Simulation summary

## Sr2Pd3 (Immm)
r2SCAN results
frequency of the lowest Γ-point optical mode (negative values denote imaginary frequencies): 75.33 1/cm

## KCdBiCl₆ (#149)
PET-OMAD-S (machine-learned potential) results
frequency of the lowest Γ-point optical mode (negative values denote imaginary frequencies): 33.25 1/cm

## Ca₂ZnNi₂ (#71)
HSEsol results
frequency of the lowest Γ-point optical mode (negative values denote imaginary frequencies): 103.3 1/cm

## TiSi3Ge4 (Pm)
r2SCAN results
frequency of the lowest Γ-point optical mode (negative values denote imaginary frequencies): 68.67 1/cm

## BaTe₃ (#113)
PBEsol results
frequency of the lowest Γ-point optical mode (negative values denote imaginary frequencies): 23.53 1/cm

## MgRh₅ (#155), biaxial ε∥ = -2.4%, (0001) plane
PET-OMat-S (machine-learned potential) results
frequency of the lowest Γ-point optical mode (negative values denote imaginary frequencies): 116.1 1/cm

## MgNb₂B₆ (#191)
PET-OMat-S (machine-learned potential) results
frequency of the lowest Γ-point optical mode (negative values denote imaginary frequencies): 230.4 1/cm

## SnTaNbO6 (Cm), +1% biaxial strain in the (001) plane, other dimensions held
SevenNet-l3i5 (machine-learned potential) results
frequency of the lowest Γ-point optical mode (negative values denote imaginary frequencies): -81.88 1/cm

## Ga4PSb3 (Cm), -1.6% biaxial strain in the (001) plane
r2SCAN results
frequency of the lowest Γ-point optical mode (negative values denote imaginary frequencies): 40.43 1/cm

## L10 VIr (P4/mmm), +3.6% shear strain between [110] and [001]
PBEsol results
frequency of the lowest Γ-point optical mode (negative values denote imaginary frequencies): 168.8 1/cm

## Cs₂H₂FCl₃ (#42), uniaxially strained by -2.4% along [100]
r2SCAN results
frequency of the lowest Γ-point optical mode (negative values denote imaginary frequencies): 24.32 1/cm
average high-frequency dielectric constant: 2.314
mean long-wavelength refractive index: 1.521

## TaNb₂N₃ (#44)
r2SCAN results
frequency of the lowest Γ-point optical mode (negative values denote imaginary frequencies): 93.52 1/cm

## BeCdSi₂As₄ (#82)
PET-OMAD-S (machine-learned potential) results
frequency of the lowest Γ-point optical mode (negative values denote imaginary frequencies): 71.10 1/cm

## Y₂In₂AlN₅ (#166), shear strain of +1.5% between the [0001] and [11-20] directions
r2SCAN results
frequency of the lowest Γ-point optical mode (negative values denote imaginary frequencies): 76.83 1/cm
average high-frequency dielectric constant: 7.792
mean long-wavelength refractive index: 2.791

## MgOF (C2/m)
r2SCAN results
frequency of the lowest Γ-point optical mode (negative values denote imaginary frequencies): 195.2 1/cm
average high-frequency dielectric constant: 2.436
mean long-wavelength refractive index: 1.561

## SnSTe (#216)
PET-OMAD-S (machine-learned potential) results
frequency of the lowest Γ-point optical mode (negative values denote imaginary frequencies): 40.09 1/cm

## Rh₄NiIrAl₆ (#139)
r2SCAN results
frequency of the lowest Γ-point optical mode (negative values denote imaginary frequencies): 107.1 1/cm

## Ti₄Ru₃Cu (#47)
PBEsol results
frequency of the lowest Γ-point optical mode (negative values denote imaginary frequencies): 69.53 1/cm

## MgScCuTe₃ (#11)
PET-OMat-S (machine-learned potential) results
frequency of the lowest Γ-point optical mode (negative values denote imaginary frequencies): 27.86 1/cm

## Ag₄SrP₂ (#166)
HISS results
frequency of the lowest Γ-point optical mode (negative values denote imaginary frequencies): 44.99 1/cm

## AgPdH₃ (#194)
HSE06 results
frequency of the lowest Γ-point optical mode (negative values denote imaginary frequencies): -452.1 1/cm

## MoW₃ (#71), under biaxial strain of +2% in the (010) plane, other dimensions fixed
HSE06 results
frequency of the lowest Γ-point optical mode (negative values denote imaginary frequencies): 113.8 1/cm

## CaIn2PbBr6 (R3), +1.5% uniaxial strain along [0001]
PBEsol results
frequency of the lowest Γ-point optical mode (negative values denote imaginary frequencies): 33.67 1/cm
average high-frequency dielectric constant: 4.453
mean long-wavelength refractive index: 2.110
Δn (ne − no): -0.038

## RbHS (#63)
r2SCAN results
frequency of the lowest Γ-point optical mode (negative values denote imaginary frequencies): 48.50 1/cm
average high-frequency dielectric constant: 2.699
mean long-wavelength refractive index: 1.643